Calculated properties

compound	theory	remark	result
CH₂C(a) → CHC(a) + H(a) on the Ru(10-11) facet	harmonic transition-state theory on r²SCAN+rVV10//rev-vdW-DF2	the same calculation in rev-vdW-DF2 missed its lab check on barriers	log10(kf/s⁻¹) at 200 °C 10.4; log10(kf/s⁻¹) at 300 °C 10.9; log10(kf/s⁻¹) at 400 °C 11.2; log10 of the site-normalized backward rate constant in s⁻¹ at unit coverages, 300 °C 6.2
the reaction cyclo[CCCH(O)CHCH]* → CHCHCCCHO* on Mo(321)	harmonic transition-state theory on rev-vdW-DF2	this method missed its lab check on barriers	log10(kf/s⁻¹) at 200 °C 9.3; log10(kf/s⁻¹) at 300 °C 10.0; log10(kf/s⁻¹) at 400 °C 10.5; common logarithm of the rate constant of the back reaction in s⁻¹ at 300 °C 5.5